Calculated properties

We ran PET-MAD-S 1.6 (machine-learned potential) on Mg2Pd3Sb (P-3m1) (remark: without LO-TO splitting) and found that its highest optical phonon frequency at Γ is 251 cm⁻¹.

We ran mBEEF on a W-for-Ta substitution in VTa2O6 (P4_2/mnm, no. 136) (1 in 8) (remark: not the ground state; doubtful: it includes the strain energy of another functional's geometry) and found that its substitution energy E_sub is 3.65 eV.

We ran HSE06 hybrid DFT on a neutral Ge self-interstitial in PdIr3Ca2Ge4 (P-4m2, no. 115) (30-atom cell, from the pure elements) (remark: doubtful: it includes the strain energy of another functional's geometry) and found that its E_f is 2.02 eV.

When an As-for-Si substitution (site 1 of 6) in SnGe3Si6 (Imm2, no. 44) (1 in 18) is calculated with r2SCAN meta-GGA, the a-axis lattice constant is 3.969 angstrom, the b lattice parameter is 3.973 angstrom, the c is 28.13 angstrom, the avg. dopant–NN distance (4 neighbors) is 2.460 angstrom and the atomic volume change ΔΩ/Ω0 is 0.205 %.

We ran HISS on Eu2PI (R-3m, no. 166) and found that its net magnetic moment μ is 3.50 μB/atom.

We ran DFT (PBEsol) on a (110) film of Sn (about 8 Å thick, with Si for the outermost Sn) (remark: doubtful) and found that its near-Fermi-level density of states (DOS, window half-width ≈ 0.2 eV) is 0.495 states/eV per atom.

We ran SevenNet-0 (machine-learned potential) on the (110) surface of MgPtCuIn (F-43m) (4.5 Å film) and found that its specific surface energy is 0.77 J/m².

When Ti substituting for Mn in NbMnRu2 (P4/mmm) (1 in 8) is calculated with PET-OMat-S (machine-learned potential), the substitution energy E_sub is -1.30 eV.

We ran r2SCAN meta-GGA on the (110) face of CuAg4 (P4/nmm, no. 129) (8.1 Å film) and found that its specific surface energy is 1.07 J/m².

When Cd2PbRbCsSe4 (Cm, no. 8) is calculated with DFT-LDA (remark: doubtful: it includes the strain energy of another functional's geometry), the ΔEf is -0.78 eV per atom.

We ran r2SCAN meta-GGA on HgCu2GeS2Se2 (Fmm2, no. 42) and found that its ΔEf is -0.34 eV per atom.

We ran TASK on the (100) face of AgAu2Mn (I-4m2, no. 119) (6.0 Å film) and found that its near-Fermi-level density of states (DOS, window half-width ≈ 0.2 eV) is 0.324 states/eV per atom and its highest spin magnetic moment among all atomic sites is 4.548 Bohr magnetons.

When a neutral Sn vacancy defect (next to 3 Sb and 3 Se) in Sn6Sb2TeSe3 (P-1, no. 2) (36-atom cell, from the pure elements) is calculated with HSE06 hybrid DFT (remark: doubtful: it includes the strain energy of another functional's geometry), the E_f is 0.51 eV.

When SrRhCoSi2 (I-4m2) is calculated with r2SCAN meta-GGA, the a-axis lattice constant is 4.022 angstrom, the c is 10.67 angstrom, the ρ is 5.881 g/cm³, the average nearest-neighbor distance ⟨dNN⟩ is 2.502 angstrom and the minimum interatomic distance is 2.324 angstrom.

We ran mTASK on the (001) face of Al2Ru (I4/mmm, no. 139) (8.4 Å film) and found that its electron work function is 2.04 eV.

When neutral antisite Au on the Al sublattice in AlAu2Mn (P6_3/mmc, no. 194) (32-atom cell, from the pure elements) is calculated with r2SCAN meta-GGA (remark: doubtful), the E_f is 1.06 eV.

When the (0001) surface of Ca3Sn (P63/mmc) (11.1 Å film) is calculated with r2SCAN+D3(BJ), the theoretical band-gap energy is 0.00 eV.

When Zr substituting for Ta (3-fold site) in Ta2NbN3 (P-6) (1 in 12) is calculated with DFT (PBEsol), the near-Fermi-level density of states (DOS, window half-width ≈ 0.4 eV) is 0.097 states/eV per atom.

When neutral O at an interstitial site in hexagonal LaBr3 (24-atom cell) is calculated with r2SCAN meta-GGA, the maximum displacement of a host atom from its unrelaxed position is 0.804 angstrom.

When InMg2Ba6 (Fmmm, no. 69) is calculated with PET-MAD-S 1.6 (machine-learned potential) (remark: without LO-TO splitting), the highest optical phonon frequency at Γ is 153 cm⁻¹.

When the (100) surface of TbRh2B2C (I4/mmm) (5.6 Å film) is calculated with DFT (PBEsol), the theoretical band-gap energy is 0.00 eV.

We ran DD-RSH-CAM on neutral O at an interstitial site in Pt5Nb4Ge5 (P1, no. 1) (28-atom cell) and found that its theoretical maximum bandgap in the neighbourhood of the Fermi energy is 0.668 eV and its theoretical energy of the lowest unoccupied state relative to the highest occupied state is 0.668 eV.

We ran r2SCAN meta-GGA on the (001) face of Co8Mo (I4/mmm, no. 139) (7.0 Å film) (remark: doubtful) and found that its specific surface energy is 2.47 J/m².

We ran DFT (PBEsol) on substitutional Hf in Co (Fm-3m, no. 225) (3.7% Hf) and found that its near-Fermi-level density of states (DOS, window half-width ≈ 0.4 eV) is 1.142 states/eV per atom, its spin polarisation near the Fermi level is -59.11 %, its net spin magnetisation per cell is 39.29 Bohr magnetons and its highest spin magnetic moment among all atomic sites is 1.673 Bohr magnetons.